Simulation summary

At the r2SCAN+rVV10 level, Bi3GaS3Te3 (Pm) (biaxially strained by +2.4% in the (001) plane, cell otherwise fixed) shows an onset of the high-absorption region (α ≥ 10/μm) of 1.824 eV, a 589 nm reflectivity of 46.18 %, an index of refraction n for 589 nm light of 4.958, an extinction coefficient at 589 nm of 1.162, an index of refraction n for 193 nm light of 0.963 and an extinction coefficient at 193 nm of 1.495.
At the HSE06 level, Ca3Sc2O6 (I4/mmm) (on the lattice of Sr3Sc2O6) shows a calculated minimum direct band gap of 4.134 eV.
At the MACE-MPA-0 (machine-learned potential) level, N4Sc3V (P2/c) shows a cell volume per atom of 11 A^3/atom.
According to WC, B19 MoRh (Pmma) (+2% biaxial strain in the (100) plane) has a density of states within about 0.2 eV of the Fermi energy of 0.866 states/eV per atom and an avg. Fermi velocity v_F of 4.548 10⁵ m/s.